compound, space group, system, theory, lowest stable net charge [e]
4H-SiC, P63mc, "Sr on C's site, on the 2a site with 4 Si neighbours at a mean 1.89 Å", DD-RSH-CAM, -1